DFT results

| crystal | symmetry | case | theory | electron effective mass [m_0] |
|---|---|---|---|---|
| Ga2 S1 Se1 | P63mc, No. 186 | ε_[1-100] = -2%, uniaxial | PBE+D3 | 0.16 |
| cubic Y2O3 | - | -1% equibiaxial strain in (001) | PBEsol | 0.53 |
| Ge1 S2 Sb2 Te2 | - | two-dimensional structure, in-plane ε_xx = ε_yy = +1.6% | r2SCAN | 0.13 |
| Al2 Ga3 N6 Sc1 | P31m, No. 157 | +0.5% equibiaxial strain in (0001) | SCAN | 0.24 |